Calculations on ZrFe2O5 in Cmcm, No. 63 with PBE+U yield a lattice constant a of 3.855 angstrom, a lattice parameter b of 10.14 angstrom and a c-axis lattice parameter of 10.45 angstrom. With DFT (PBE), we obtain for Cu3Al5 in Pm a lattice constant a of 4.580 angstrom, a lattice parameter b of 2.791 angstrom, a c-axis lattice parameter of 9.211 angstrom, a theoretical density of 4.665 g/cm3, an average distance from each atom to its closest neighbor of 2.633 angstrom and an angle between the a and c axes of the conventional cell of 100.3 °. Calculations on ordered In0.5Ga0.5P0.5As0.5 in R3m, No. 160 (under uniaxial strain of -0.75% in the [0001] direction) with DFT (PBEsol) yield a lattice constant a of 4.077 angstrom, a c-axis lattice parameter of 19.97 angstrom, a theoretical density of 5.035 g/cm3, an average distance from each atom to its closest neighbor of 2.462 angstrom, a shortest Ga nearest-neighbour distance of 2.432 angstrom and a maximum distance from Ga to its first-shell neighbors of 2.450 angstrom. With DFT (PBEsol), we obtain for Fe2Co3Ni3 in P4mm a lattice constant a of 3.488 angstrom, a c-axis lattice parameter of 6.962 angstrom, a theoretical density of 9.107 g/cm3 and an average distance from each atom to its closest neighbor of 2.455 angstrom.